Computed values

Al₄TeSe₂S, 2D form
functional: GGA-PBEsol
harmonic mean of the directional hole effective masses: 0.233 m_0

InGaAl₂Se₆ in Cm, no. 8, biaxially strained by -1.2% in the (001) plane
functional: r²SCAN
remark: doubtful
harmonic mean of the directional hole effective masses: 0.708 m_0

Li₂Al₂SiGe₃O₁₂ in P1, no. 1
functional: revTPSS
harmonic mean of the directional hole effective masses: 2.381 m_0

Ta₃NbO₁₀ in Pm, no. 6
functional: GGA-PBE
remark: doubtful
harmonic mean of the directional hole effective masses: 2.211 m_0